Computed values

bare TiSi2(001) in the C54 phase, MoCl5 adsorbed on a full inhibitor layer of butanethiol (bound by BuSH → C4H9S* + H*; 5.1 per nm²), in-plane cell area 1.57 nm² by transition-state theory on rev-vdW-DF2//r²SCAN+rVV10 (remark: not checked against measurements; each molecule is taken to wait as the bound ion; the adsorbed precursor is ionized, so this holds only at about one per cell; the slab has a lower form; with estimated vibrations) => Arrhenius activation energy for molecular desorption (400 °C) 1.13 eV, log10 of the molecular desorption rate constant in s⁻¹ at 250 °C 5.9, log10 of the molecular desorption rate constant in s⁻¹ at 400 °C 8.4, log10 of the molecular desorption rate constant in s⁻¹ at 550 °C 9.9
OH-terminated a-MoO3 (4.1 OH/nm²) as a model for molybdenum native oxide, HfCl4 adsorbed on a full inhibitor layer of acetic acid (bound by AcOH + OH* → C2H3O2* + H2O; 4.1 per nm²), less one molecule per cell,, in-plane cell area 1.46 nm² by transition-state theory on r²SCAN+rVV10 (remark: not checked against measurements; a better pose may have been missed; a structure isn't fully relaxed; one patch of a glass that a learned potential made; the reference layer relaxed to a lower form; with estimated vibrations) => Arrhenius activation energy for molecular desorption (250 °C) 1.09 eV, base-10 logarithm of the Arrhenius A factor for non-dissociative desorption in s⁻¹ at 250 °C 17.8, log10 of the molecular desorption rate constant in s⁻¹ at 150 °C 4.8, log10 of the molecular desorption rate constant in s⁻¹ at 250 °C 7.3, log10 of the molecular desorption rate constant in s⁻¹ at 350 °C 9.0
bare Co(0001), tetrakis(dimethylamido)molybdenum adsorbed, 0.84 nm² cell by transition-state theory on rev-vdW-DF2//r²SCAN+rVV10 (remark: this method missed its lab check on desorption; crowded by its periodic images) => Arrhenius activation energy for molecular desorption (250 °C) 2.43 eV, log10 of the molecular desorption rate constant in s⁻¹ at 150 °C -6.4, log10 of the molecular desorption rate constant in s⁻¹ at 250 °C -0.9, log10 of the molecular desorption rate constant in s⁻¹ at 350 °C 2.8, log10 of the molecular desorption rate constant in s⁻¹ at 450 °C 5.5
non-crystalline HfO2 with 6.7 surface OH groups per square nanometer, tetrakis(tert-butoxo)hafnium adsorbed on a full inhibitor layer of butylphosphonic acid (bound by BuPO3H2 + OH* → PC4H10O3* + H2O; 3.3 per nm²), less one molecule per cell,, in-plane cell area 1.19 nm² by transition-state theory on ωB97M-V//r²SCAN+rVV10 (remark: not checked against measurements; crowded by its periodic images; one patch of a glass that a learned potential made; with estimated vibrations) => Arrhenius activation energy for molecular desorption (250 °C) 1.38 eV, log10 of the molecular desorption rate constant in s⁻¹ at 150 °C 4.4, log10 of the molecular desorption rate constant in s⁻¹ at 250 °C 7.6, log10 of the molecular desorption rate constant in s⁻¹ at 350 °C 9.7
amorphous Si3N4 with 4.3 NH2 and 4.3 NH per nm², BCl3 adsorbed, 1.16 nm² cell by transition-state theory on HSE06-D3(BJ)//r²SCAN+rVV10 (remark: not checked against measurements; includes a surface proton's move; one patch of a glass that a learned potential made; the slab has a lower form) => Arrhenius activation energy for molecular desorption (250 °C) 1.87 eV, log10 of the molecular desorption rate constant in s⁻¹ at 150 °C -4.8, log10 of the molecular desorption rate constant in s⁻¹ at 250 °C -0.6, log10 of the molecular desorption rate constant in s⁻¹ at 350 °C 2.3, log10 of the molecular desorption rate constant in s⁻¹ at 450 °C 4.4
clean Ru(0001) surface, (benzene)(1,3-cyclohexadiene)ruthenium adsorbed on a full inhibitor layer of (dimethylamino)trimethylsilane (bound by SiMe3(NMe2) → SiC5H14N* + ½ H2; 1.9 per nm²), less one molecule per cell,, in-plane cell area 1.57 nm² by transition-state theory on rev-vdW-DF2//r²SCAN+rVV10 (remark: not checked against measurements; with estimated vibrations) => Arrhenius activation energy for molecular desorption (250 °C) 1.73 eV, log10 of the molecular desorption rate constant in s⁻¹ at 150 °C -2.5, log10 of the molecular desorption rate constant in s⁻¹ at 250 °C 1.5, log10 of the molecular desorption rate constant in s⁻¹ at 350 °C 4.1
amorphous SiO2 with 4.1 OH per nm², bis(cyclopentadienyl)dihydridomolybdenum adsorbed on a full inhibitor layer of bis(dimethylamino)dimethylsilane (bound by SiMe2(NMe2)2 + H* → SiC4H12N* + C2H7N; 2.1 per nm²), 1.45 nm² cell by transition-state theory on HSE06-D3(BJ)//r²SCAN+rVV10 (remark: not checked against measurements; one patch of a glass that a learned potential made; the slab has a lower form; with estimated vibrations) => Arrhenius activation energy for molecular desorption (250 °C) 0.76 eV, log10 of the molecular desorption rate constant in s⁻¹ at 150 °C 7.9, log10 of the molecular desorption rate constant in s⁻¹ at 250 °C 9.7, log10 of the molecular desorption rate constant in s⁻¹ at 350 °C 10.8
Co native oxide surface model: wurtzite CoO(0001), 5.7 OH/nm², all bridging, butylphosphonic acid adsorbed, in-plane cell area 1.40 nm² by transition-state theory on r²SCAN+rVV10 (remark: not checked against measurements) => Arrhenius activation energy for molecular desorption (250 °C) 2.23 eV, base-10 logarithm of the Arrhenius A factor for non-dissociative desorption in s⁻¹ at 250 °C 20.9, log10 of the molecular desorption rate constant in s⁻¹ at 150 °C -5.6, log10 of the molecular desorption rate constant in s⁻¹ at 250 °C -0.5, log10 of the molecular desorption rate constant in s⁻¹ at 350 °C 2.9, log10 of the molecular desorption rate constant in s⁻¹ at 450 °C 5.4